DFT results

CuAu-type In₀.₅Ga₀.₅As, platinum substituting for gallium (Pt_Ga), an ordered alloy, in its lowest form at each charge | DD-r²SCAN (remark: the spin is unsure; not checked against measurements) | trace of the relaxation volume tensor for q = +1, EF at the VBM: -1.5 Å^3 | defect relaxation volume in charge state +1 at EF = E_CBM: 14.4 Å^3 | strain derivative of the defect formation energy, dE_f/dε, for biaxial tension in the (001) plane, q = +1, EF at the VBM: -92 meV/% | formation energy change per unit tensile strain under uniaxial stress along [100] (tetragonal axes), lowest value over orientations, q = +1, EF at the valence band maximum: -109 meV/% | maximum strain derivative of the defect formation energy over orientations, uniaxial tension along [100] of the tetragonal cell, charge state +1, Fermi level at the VBM: 18 meV/%
theta-aluminium oxide, nitrogen substituting for oxygen next to silicon substituting for aluminum (N_O–Si_Al), in its lowest form at each charge | r²SCAN (remark: not checked against measurements) | trace of the relaxation volume tensor for q = +1, EF at the VBM: 0.3 Å^3 | defect relaxation volume in charge state +1 at EF = E_CBM: 7.5 Å^3
4H-silicon carbide, fluorine substituting for carbon next to scandium substituting for silicon (F_C–Sc_Si), in its lowest form at each charge | r²SCAN (remark: not checked against measurements) | Ω_rel at q = 0: 12.7 Å^3 | slope of the defect formation energy versus biaxial strain in the (001) plane (tensile positive) for charge state 0: -112 meV/% | strain sensitivity of the defect formation energy under [100] uniaxial tensile stress, signed minimum over orientations (q = 0): -77 meV/% | strain sensitivity of the defect formation energy under [100] uniaxial tensile stress, signed maximum over orientations (q = 0): 19 meV/%